Simulation summary

## H–acac bond cleavage in adsorbed Hacac to give acac* and H* on the (101̄5) face of Ru, Hacac: acetylacetone (enol), acac: acetylacetonate
harmonic transition-state theory on optB88-vdW//rev-vdW-DF2 results
remark: the same calculation in rev-vdW-DF2 missed its lab check on barriers
log10 k_fwd (s⁻¹) at 200 °C: 7.9
log10 k_fwd (s⁻¹) at 300 °C: 8.8
log10 k_fwd (s⁻¹) at 400 °C: 9.4
300 °C reverse rate constant per site at unit coverages, log10(k/s⁻¹): 1.9
log10 of the reactive sticking probability at 300 °C: 0.0

## C₆H₆ loss from Mo(C₆H₆)₂* to give Mo(C₆H₆)* and C₆H₆* on Mo(110) with a pre-existing adlayer of 1.1 C₆H₆ per nm², A = 1.75 nm²
harmonic transition-state theory on RPBE//rev-vdW-DF2 results
remark: the barrier may be too high, as the path starts above the reactants' lowest state; a lower path, on which other bonds change too, may exist; the path may rise further; only an estimate, as no saddle converged; may be too fast, as any rise to the separated fragments isn't counted; the reactant is unbound in this method, so this means little
log10 k_fwd (s⁻¹) at 200 °C: -4.7
log10 k_fwd (s⁻¹) at 300 °C: -1.8
log10 k_fwd (s⁻¹) at 400 °C: 0.2